[r2SCAN] LiAg2TaSe4 (Ima2): energy relative to the P-42m order = 224.0 meV/atom